DFT results

Within harmonic transition-state theory on r2SCAN+rVV10//rev-vdW-DF2, CHNH* → CNH* + H* on the Si-terminated NiSi2(111) surface (remark: the same calculation in rev-vdW-DF2 missed its lab check on barriers) is found to have a decadic logarithm of the forward rate coefficient in s⁻¹ at 200 °C of 2.3, a decadic logarithm of the forward rate coefficient in s⁻¹ at 300 °C of 4.2, a decadic logarithm of the forward rate coefficient in s⁻¹ at 400 °C of 5.6 and a base-10 logarithm of the per-site reverse rate constant in s⁻¹ at 300 °C and unit coverages of 8.9.

Within harmonic transition-state theory on RPBE//rev-vdW-DF2, the reaction CoCp(CO)2* → CoCp(CO)* + CO* on Si-terminated CoSi2(111) is found to have a decadic logarithm of the forward rate coefficient in s⁻¹ at 200 °C of 2.2, a decadic logarithm of the forward rate coefficient in s⁻¹ at 300 °C of 4.1, a decadic logarithm of the forward rate coefficient in s⁻¹ at 400 °C of 5.4, a base-10 logarithm of the per-site reverse rate constant in s⁻¹ at 300 °C and unit coverages of -4.4 and a base-10 logarithm of the reactive sticking coefficient at 300 °C of -15.3.

Within harmonic transition-state theory on optB88-vdW//rev-vdW-DF2, the reaction Ta((CH3)3CN)* → Ta(CH3C(CH2)(CH3)N)* + H* on Al-terminated Al3Ta(110) (remark: the same calculation in rev-vdW-DF2 missed its lab check on barriers; the barrier may be too low, as DFT didn't follow the whole path) is found to have a decadic logarithm of the forward rate coefficient in s⁻¹ at 200 °C of 3.5, a decadic logarithm of the forward rate coefficient in s⁻¹ at 300 °C of 5.1, a decadic logarithm of the forward rate coefficient in s⁻¹ at 400 °C of 6.1 and a base-10 logarithm of the per-site reverse rate constant in s⁻¹ at 300 °C and unit coverages of 9.6.

Within harmonic transition-state theory on optB88-vdW//rev-vdW-DF2, the reaction IrO(EtCp)* → Ir(EtCp)* + O* on Ir(211) (remark: the same calculation in rev-vdW-DF2 missed its lab check on barriers) is found to have a decadic logarithm of the forward rate coefficient in s⁻¹ at 200 °C of 9.3, a decadic logarithm of the forward rate coefficient in s⁻¹ at 300 °C of 9.9, a decadic logarithm of the forward rate coefficient in s⁻¹ at 400 °C of 10.3 and a base-10 logarithm of the per-site reverse rate constant in s⁻¹ at 300 °C and unit coverages of 1.7.

Within harmonic transition-state theory on RPBE//rev-vdW-DF2, breakdown of CCHCCO already adsorbed on ruthenium (10-11) into CCHC* and CO* is found to have a decadic logarithm of the forward rate coefficient in s⁻¹ at 200 °C of 10.1, a decadic logarithm of the forward rate coefficient in s⁻¹ at 300 °C of 10.6, a decadic logarithm of the forward rate coefficient in s⁻¹ at 400 °C of 11.0 and a base-10 logarithm of the per-site reverse rate constant in s⁻¹ at 300 °C and unit coverages of 4.1.

the reaction CH3C(CH2)(CH3)N* → CH3C(CH2)CH3* + N* on Si-terminated TaSi2(10-12) was studied in harmonic transition-state theory on rev-vdW-DF2 (remark: this method missed its lab check on barriers; the surface itself rearranges; the barrier may be far too high, as the path may not begin at the reactant's lowest pose), where its decadic logarithm of the forward rate coefficient in s⁻¹ at 200 °C equals 6.0, its decadic logarithm of the forward rate coefficient in s⁻¹ at 300 °C equals 7.4, its decadic logarithm of the forward rate coefficient in s⁻¹ at 400 °C equals 8.4 and its base-10 logarithm of the per-site reverse rate constant in s⁻¹ at 300 °C and unit coverages equals 8.7.

the reaction WCl2* + H* → WCl* + HCl* on Si-terminated tetragonal WSi2(112) was studied in harmonic transition-state theory on RPBE//rev-vdW-DF2, where its log₁₀(k1/s⁻¹), forward step, per site with θ = 1 for each adsorbed reactant, T = 200 °C equals -3.6, its log₁₀(k1/s⁻¹), forward step, per site with θ = 1 for each adsorbed reactant, T = 300 °C equals -0.7, its log₁₀(k1/s⁻¹), forward step, per site with θ = 1 for each adsorbed reactant, T = 400 °C equals 1.4 and its base-10 logarithm of the per-site reverse rate constant in s⁻¹ at 300 °C and unit coverages equals 8.9.

the reaction N(CH3)2* + NH3* → HN(CH3)2* + NH2* on Mo(110) was studied in harmonic transition-state theory on RPBE//rev-vdW-DF2, where its log₁₀(k1/s⁻¹), forward step, per site with θ = 1 for each adsorbed reactant, T = 200 °C equals 5.7, its log₁₀(k1/s⁻¹), forward step, per site with θ = 1 for each adsorbed reactant, T = 300 °C equals 6.8, its log₁₀(k1/s⁻¹), forward step, per site with θ = 1 for each adsorbed reactant, T = 400 °C equals 7.7 and its base-10 logarithm of the per-site reverse rate constant in s⁻¹ at 300 °C and unit coverages equals 6.3.